Computed values

HSE run on HfRh₂Cu [P4/mmm, tetragonal] finished: density of states N(E) averaged over approximately EF ± 0.2 eV = 0.445 states/eV per atom, average Fermi velocity = 5.001 10⁵ m/s, GH = 92.28 GPa, Hill Young's modulus EH = 240.4 GPa, elastic stiffness coefficient c11 = 294.1 GPa, elastic stiffness coefficient c12 = 139.4 GPa
r2SCAN+SOC run on HfW₂TiSi₄ [Pm, monoclinic] finished: ΔEf = -0.4 eV atom⁻¹
SevenNet-0 (machine-learned potential) run on Hf₄ZnGaC₂ [P6̄m2, hexagonal] finished: lowest zone-center optical phonon frequency (negative if imaginary) = 34.86 cm⁻¹
r²SCAN run on BeCd₂Se₃ [Cc, monoclinic] finished: lowest zone-center optical phonon frequency (negative if imaginary) = 43.09 cm⁻¹, average high-frequency dielectric constant = 6.290, polarization-averaged long-wavelength refractive index = 2.508
LDA run on As2SO6 [C2/c] finished: computed smallest direct gap = 3.422 eV
GGA-PBEsol run on Y2Ag2Ga [Cmmm], on the lattice of Y2Cu2Ga finished: computed electronic band gap = 0.0 eV
r2SCAN+SOC run on Nb₂WMoC₄ [P3m1, trigonal] finished: density of states N(E) averaged over approximately EF ± 0.2 eV = 0.424 states/eV per atom
MACE-MPA-0 (machine-learned potential) run on Ta2Mn [P21/m] finished: atomic volume = 16 Å³/atom